With r²SCAN, we obtain for interstitial H in amorphous In-Sn oxide (In:Sn = 5:1) (155-atom sample no. 2) (remark: a learned potential made the glass; not checked against measurements) a mean energy over all O sites, relative to the most stable form found (charge +1) of 1.04 eV and a standard deviation of the energy over all O sites (charge +1) of 0.46 eV.